DFT results

formula; space group; theory; result
HfNb4Mo5; P4/mmm; r²SCAN; "N_5d(E_F) of Hf in states/(eV·Hf atom) 0.69; N_4d(E_F) of Nb in states/(eV·Nb atom) 0.47; N_4d(E_F) of Mo in states/(eV·Mo atom) 0.81"
Co3Al2Si; P4/mmm; r²SCAN; "N_3d(E_F) of Co in states/(eV·Co atom) 0.46; N_3p(E_F) of Al in states/(eV·Al atom) 0.16; N_3p(E_F) of Si in states/(eV·Si atom) 0.12"
LaRh4In; F-43m; r²SCAN; "N_5d(E_F) of La in states/(eV·La atom) 0.61; N_4f(E_F) of La in states/(eV·La atom) 0.073; N_4d(E_F) of Rh in states/(eV·Rh atom) 1.37; N_5s(E_F) of In in states/(eV·In atom) 0.22; N_5p(E_F) of In in states/(eV·In atom) 0.17"
Zr4Ti3; P63/m; r²SCAN; "N_4d(E_F) of Zr in states/(eV·Zr atom) 0.70; N_3d(E_F) of Ti in states/(eV·Ti atom) 1.16"
ordered CaPd2Sn0.5Ge1.5; P-4m2; r²SCAN; "N_3d(E_F) of Ca in states/(eV·Ca atom) 0.34; N_4d(E_F) of Pd in states/(eV·Pd atom) 0.26; N_5s(E_F) of Sn in states/(eV·Sn atom) 0.070; N_5p(E_F) of Sn in states/(eV·Sn atom) 0.36; N_4s(E_F) of Ge in states/(eV·Ge atom) 0.041; N_4p(E_F) of Ge in states/(eV·Ge atom) 0.51"
inverse perovskite Ti3InC; -; r²SCAN; "N_3d(E_F) of Ti in states/(eV·Ti atom) 0.99; N_5s(E_F) of In in states/(eV·In atom) 0.00; N_5p(E_F) of In in states/(eV·In atom) 0.023; N_2p(E_F) of C in states/(eV·C atom) 0.028"
YRu3Si2; P6/mmm; r²SCAN; "N_4d(E_F) of Y in states/(eV·Y atom) 0.35; N_4d(E_F) of Ru in states/(eV·Ru atom) 0.84; N_3p(E_F) of Si in states/(eV·Si atom) 0.19"
Sc20O19; I4/m; r²SCAN; "N_3d(E_F) of Sc in states/(eV·Sc atom) 0.71; N_2p(E_F) of O in states/(eV·O atom) 0.064"
YNi4Pd; F-43m; r²SCAN; "N_4d(E_F) of Y in states/(eV·Y atom) 0.59; N_3d(E_F) of Ni in states/(eV·Ni atom) 0.98; N_4d(E_F) of Pd in states/(eV·Pd atom) 0.55"
CoNi4Pd3; I4/mmm; r²SCAN; "N_3d(E_F) of Co in states/(eV·Co atom) 0.86; N_3d(E_F) of Ni in states/(eV·Ni atom) 1.30; N_4d(E_F) of Pd in states/(eV·Pd atom) 0.45"
Ag2HgGeTe2S2; Fmm2; r2SCAN+rVV10; "N_4d(E_F) of Ag in states/(eV·Ag atom) 0.005; N_5d(E_F) of Hg in states/(eV·Hg atom) 0.001; N_4s(E_F) of Ge in states/(eV·Ge atom) 0.00; N_4p(E_F) of Ge in states/(eV·Ge atom) 0.00; N_5s(E_F) of Te in states/(eV·Te atom) 0.00; N_5p(E_F) of Te in states/(eV·Te atom) 0.034"
SrZnAl; Pnma; r²SCAN; "N_4d(E_F) of Sr in states/(eV·Sr atom) 0.67; N_3d(E_F) of Zn in states/(eV·Zn atom) 0.013; N_3p(E_F) of Al in states/(eV·Al atom) 0.84"
ScRu3Ga4; Pmma; r²SCAN; "N_3d(E_F) of Sc in states/(eV·Sc atom) 0.66; N_4d(E_F) of Ru in states/(eV·Ru atom) 0.50; N_4s(E_F) of Ga in states/(eV·Ga atom) 0.049; N_4p(E_F) of Ga in states/(eV·Ga atom) 0.15"
HfFeRuGa; I-4m2; r²SCAN; "N_5d(E_F) of Hf in states/(eV·Hf atom) 0.092; N_3d(E_F) of Fe in states/(eV·Fe atom) 0.35; N_4d(E_F) of Ru in states/(eV·Ru atom) 0.15; N_4s(E_F) of Ga in states/(eV·Ga atom) 0.003; N_4p(E_F) of Ga in states/(eV·Ga atom) 0.063"
Pt6B; C2/c; r²SCAN; "N_5d(E_F) of Pt in states/(eV·Pt atom) 1.04; N_2p(E_F) of B in states/(eV·B atom) 0.080"
Ni4Ge3Te; Pmm2; r²SCAN; "N_3d(E_F) of Ni in states/(eV·Ni atom) 0.72; N_4s(E_F) of Ge in states/(eV·Ge atom) 0.075; N_4p(E_F) of Ge in states/(eV·Ge atom) 0.40; N_5s(E_F) of Te in states/(eV·Te atom) 0.055; N_5p(E_F) of Te in states/(eV·Te atom) 0.42"
AgCuCr4Se8; F-43m; r²SCAN; "N_4d(E_F) of Ag in states/(eV·Ag atom) 0.22; N_3d(E_F) of Cu in states/(eV·Cu atom) 0.39; N_3d(E_F) of Cr in states/(eV·Cr atom) 0.23; N_4p(E_F) of Se in states/(eV·Se atom) 0.43"
CoZn4; I4/mmm; r²SCAN; "N_3d(E_F) of Co in states/(eV·Co atom) 0.39; N_3d(E_F) of Zn in states/(eV·Zn atom) 0.007"
Ti3MnAl3Ge2; P-62m; r²SCAN; "N_3d(E_F) of Ti in states/(eV·Ti atom) 0.66; N_3d(E_F) of Mn in states/(eV·Mn atom) 0.43; N_3p(E_F) of Al in states/(eV·Al atom) 0.086; N_4s(E_F) of Ge in states/(eV·Ge atom) 0.004; N_4p(E_F) of Ge in states/(eV·Ge atom) 0.052"
Ca2Ni4Ge3P; P4mm; r²SCAN; "N_3d(E_F) of Ca in states/(eV·Ca atom) 0.34; N_3d(E_F) of Ni in states/(eV·Ni atom) 0.74; N_4s(E_F) of Ge in states/(eV·Ge atom) 0.043; N_4p(E_F) of Ge in states/(eV·Ge atom) 0.40; N_3p(E_F) of P in states/(eV·P atom) 0.38"
Ca3PdAu8; R3m; r²SCAN; "N_3d(E_F) of Ca in states/(eV·Ca atom) 0.30; N_4d(E_F) of Pd in states/(eV·Pd atom) 0.15; N_5d(E_F) of Au in states/(eV·Au atom) 0.096"
Ca2ZrRuO6; P21/c; r²SCAN; "N_3d(E_F) of Ca in states/(eV·Ca atom) 0.008; N_4d(E_F) of Zr in states/(eV·Zr atom) 0.036; N_4d(E_F) of Ru in states/(eV·Ru atom) 0.67; N_2p(E_F) of O in states/(eV·O atom) 0.047"
Zr3Fe4Si4; Immm; r²SCAN; "N_4d(E_F) of Zr in states/(eV·Zr atom) 0.48; N_3d(E_F) of Fe in states/(eV·Fe atom) 0.75; N_3p(E_F) of Si in states/(eV·Si atom) 0.12"
LaMgInSn; Pmmm; r²SCAN; "N_5d(E_F) of La in states/(eV·La atom) 0.60; N_4f(E_F) of La in states/(eV·La atom) 0.12; N_5s(E_F) of In in states/(eV·In atom) 0.082; N_5p(E_F) of In in states/(eV·In atom) 0.35; N_5s(E_F) of Sn in states/(eV·Sn atom) 0.059; N_5p(E_F) of Sn in states/(eV·Sn atom) 0.33"
LiYCu2As2; P-3m1; r²SCAN; "N_4d(E_F) of Y in states/(eV·Y atom) 0.12; N_3d(E_F) of Cu in states/(eV·Cu atom) 0.021; N_4s(E_F) of As in states/(eV·As atom) 0.001; N_4p(E_F) of As in states/(eV·As atom) 0.051"
TaNiRhPt; I-4m2; r²SCAN; "N_5d(E_F) of Ta in states/(eV·Ta atom) 0.48; N_3d(E_F) of Ni in states/(eV·Ni atom) 1.02; N_4d(E_F) of Rh in states/(eV·Rh atom) 0.57; N_5d(E_F) of Pt in states/(eV·Pt atom) 0.31"
La5Sn3Cl; P63/mcm; r²SCAN; "N_5d(E_F) of La in states/(eV·La atom) 0.60; N_4f(E_F) of La in states/(eV·La atom) 0.054; N_5s(E_F) of Sn in states/(eV·Sn atom) 0.003; N_5p(E_F) of Sn in states/(eV·Sn atom) 0.10; N_3p(E_F) of Cl in states/(eV·Cl atom) 0.013"
VAl28; I-43m; r²SCAN; "N_3d(E_F) of V in states/(eV·V atom) 1.39; N_3p(E_F) of Al in states/(eV·Al atom) 0.27"
MoRuRhPt; Pmmm; r²SCAN; "N_4d(E_F) of Mo in states/(eV·Mo atom) 1.42; N_4d(E_F) of Ru in states/(eV·Ru atom) 0.84; N_4d(E_F) of Rh in states/(eV·Rh atom) 0.76; N_5d(E_F) of Pt in states/(eV·Pt atom) 0.46"
HfCrAs2; P-3m1; r²SCAN; "N_5d(E_F) of Hf in states/(eV·Hf atom) 0.57; N_3d(E_F) of Cr in states/(eV·Cr atom) 0.46; N_4s(E_F) of As in states/(eV·As atom) 0.015; N_4p(E_F) of As in states/(eV·As atom) 0.13"
NiSbP; P21/c; r²SCAN; "N_3d(E_F) of Ni in states/(eV·Ni atom) 0.39; N_5s(E_F) of Sb in states/(eV·Sb atom) 0.061; N_5p(E_F) of Sb in states/(eV·Sb atom) 0.26; N_3p(E_F) of P in states/(eV·P atom) 0.29"
LaNi2Cu; R-3m; r²SCAN; "N_5d(E_F) of La in states/(eV·La atom) 0.73; N_4f(E_F) of La in states/(eV·La atom) 0.047; N_3d(E_F) of Ni in states/(eV·Ni atom) 0.50; N_3d(E_F) of Cu in states/(eV·Cu atom) 0.17"